Calculations on KCoNiIn9 (P-6m2) with PET-MAD-S 1.6 (machine-learned potential) yield an average volume per atom of 23 Å³/atom.

With MACE-MPA-0 (machine-learned potential), we obtain for WTa (#65) an average volume per atom of 17 Å³/atom.